| Crystal | System | Theory | Remark | Result |
|---|---|---|---|---|
| HF-mediated Si–O bond scission in the SiO₂ model cluster Si(OSiH₃)(OH)₂-OH in water | 3 extra explicit H2O, [etchant] = 1 M, associative alternative to the lowest pathway found | DLPNO-CCSD(T)/CBS//B3LYP-D4 plus ωB97M-V/SMD solvation | this method missed its lab check | Gibbs energy barrier at 25 °C (largest rise from the reactants or any minimum reached first) 72.1 kJ/mol |
| aqueous cleavage of the Si-O bond of Si(CH3)2-O in the ring Si(CH3)2O(SiH2O)2 (a cluster model of a low-k organosilicate) by acid hydrolysis with H3O⁺ | direct mechanism with no adduct intermediate, 3 additional explicit waters, etchant concentration 1 mol/L | PBE0-D3(BJ)/SMD//B3LYP-D4 | this method missed its lab check; probably too high, as the hydronium must stay beside the bond | Gibbs energy barrier at 25 °C (largest rise from the reactants or any minimum reached first) 102.6 kJ/mol; log10 of the Eyring rate per bond in s⁻¹ (25 °C, 1 mol/L of etchant) -5.2 |
| NH₃-assisted reaction of H2O with Si(OSiH₃)₃-F (a fluorinated SiO₂ model cluster) that breaks the Si-F bond in aqueous solution | 3 extra explicit H2O, [etchant] = 1 M, associative alternative to the lowest pathway found | ωB97M-V/SMD//B3LYP-D4 | this method missed its lab check | Gibbs energy barrier at 25 °C (largest rise from the reactants or any minimum reached first) 53.3 kJ/mol |
| aqueous cleavage of the Ge-O bond of Ge(OH)3-OSiH3 (a cluster model of SiGe's oxide) by NH2OH (by its O) | 3 extra explicit H2O, [etchant] = 1 M, associative alternative to the lowest pathway found | ωB97M-V/SMD//B3LYP-D4 | this method missed its lab check | Gibbs energy barrier at 25 °C (largest rise from the reactants or any minimum reached first) 60.7 kJ/mol |